Within HSE06, Be on Si's site next to interstitial O in 4H-SiC (P63mc) (in its lowest form at each charge) (remark: its two charges lie on unlike sites or axes; a charge isn't stable at this strain; not checked against measurements) is found to have a transition level above the valence band top at -2% biaxial strain in the (001) plane (0/-1) of 1.583 eV.